PET-MAD-S 1.6 (machine-learned potential) predicts that MgCd3Te4 (P-43m) has a formation energy referenced to the F-43m phases of CdTe and MgTe of -4.780 meV per atom.